Calculated properties

TiO2(101) (anatase, clean surface), O atom (bonded to C, and to Ti of the surface) of intact adsorbed acetone, at a coverage of 0.86/nm² by r2SCAN+rVV10 -> bond length O-C 1.23 Å, bond length O-Ti (to the surface) 2.16 Å, height above the adsorbate-free surface's top heavy atom 1.2 Å